| Compound | Space group | Method | States at the Fermi level per eV per atom of its element (La 5d) | States at the Fermi level per eV per atom of its element (La 4f) | States at the Fermi level per eV per atom of its element (Y 4d) | States at the Fermi level per eV per atom of its element (Co 3d) |
|---|---|---|---|---|---|---|
| LaYCo | P2_1/m | r2SCAN | 1.07 | 0.12 | 0.93 | 0.59 |